Compound, Space group, System, Theory, Remark, Result
amorphous In-Ga-Zn oxide (In:Ga:Zn = 3:1:2), -, "Ga atom (bonded to 4 O; 2.95 Å from the defect) at interstitial H (charge -1; as a hydroxyl; nearest metals Zn at 2.5 Å, Ga at 2.9 Å, In at 2.9 Å, Ga at 2.9 Å and In at 3.0 Å)", LAK on r2SCAN geometries, "such values missed their lab check; a learned potential made the glass; it may ionize in a larger cell; metals trap two of the electrons, and in HSE06 such forms are almost never as stable as charge +1", ⁷¹Ga C_Q 11.8 MHz
diamond cubic Si, Fd-3m, "Pt on Si's site, charge -1, spin 1/2, about C1 symmetry, nucleus: Pt with 4 Si at 2.31 to 2.34 Å, part of the defect and with the most spin", DD-PBE0 on HSE06 geometries, "transition-metal guests' couplings missed their lab check; not the lowest state that a search found; the ground state is unsure; much of the isotropic part may be the PAW potential's error; the orbital term is left out, and may be large", average of the three principal values of the ¹⁹⁵Pt hyperfine tensor -216 MHz
an O vacancy holding one H in amorphous In-Ga-Zn oxide (In:Ga:Zn = 1:3:6), -, "mean over 8 sites with 1 Ga + 3 Zn around the site, Fermi level at the conduction band minimum, against ½O2 and ½H2", HSE06, a learned potential made the glass; not checked against measurements, formation energy of the defect in the +1 charge state 3.37 eV
zinc-blende Si₀.₅Ge₀.₅, F4̄3m, "Fᵢ center, an ordered alloy, charge 0, spin 1/2, about Cs symmetry, nucleus: Ge with 1 F at 2.20 Å and 3 Si at 2.36 Å, with the most spin", DD-PBE0 on HSE06 geometries, this charge is never the stable one, N↑ − N↓ in the atom's Voronoi cell 0.268 electrons